Calculated properties

With r2SCAN, we obtain for an In atom (with a share of the trapped electrons; neighbours O at 2.12, 2.23, 2.25 and 2.41 Å; nearest metal Zn at 2.58 Å; 1.67 Å from the defect) at an O vacancy (charge 0; the missing O was bonded to 1 In, 1 Ga and 1 Zn; nearest metals In at 1.7 Å, Zn at 2.0 Å, Ga at 2.1 Å, Zn at 2.8 Å and Ga at 3.1 Å) in amorphous InGaZnO4 (cooled at 3 K/ps) (remark: a learned potential made the glass; it may ionize in a larger cell) an excess s-electron population in the atomic sphere over that of the same atom in the absence of the defect of 0.17.